Simulation summary

| compound | system | functional | remark | result |
|---|---|---|---|---|
| α-cristobalite SiO2(101) with 4.9 single silanols per nm² | reaction O-In(NMe2)2* + NH3 → O-In(NH2)(NMe2)* + HNMe2 (co-reactant's ligand exchange; following O-H* + In(NMe2)3 → O-In(NMe2)2* + HNMe2; the grafted In is bonded to one O and one OH of the surface), 1.63 nm² cell | HSE06-D3(BJ)//r2SCAN+rVV10 with a ωB97M-V cluster correction | r2SCAN+rVV10 missed its lab check on barriers; a barrierless path may exist; a higher saddle may lie on the way; a lower path may exist; the path ends above the lowest product, and the step's own rise may be far lower; the saddle covers only a later part of the step; the starting surface has a lower form | overall barrier (largest rise from any state to a later one, desorption included) 1.60 eV |
| inward migration of O at the Si-terminated h-MoSi₂(101̄1) surface | most weakly bound O adatom at a coverage of 5.6 atoms/nm² (4 per cell), the rest remaining adsorbed, from its most stable surface site to its most stable subsurface site within 2.15 Å of the surface | RPBE on rescaled rev-vdW-DF2 geometries | not checked against measurements; the saddle leads to a state with a displaced host atom | overall barrier (without zero-point energy) 2.15 eV |